Calculated properties

formula & symmetry & method & N(E$_F$) [per eV per atom] \\
\hline
SrLa$_2$YRu & P4/mmm, no. 123 & r2SCAN & 0.89 \\
CaLaZnSi3 & Fmmm & r2SCAN & 0.32 \\
SrIrPdGa$_2$ & P4/nmm, no. 129 & r2SCAN & 0.49 \\
PtZn$_2$Ga & C2/m, no. 12 & r2SCAN & 0.23 \\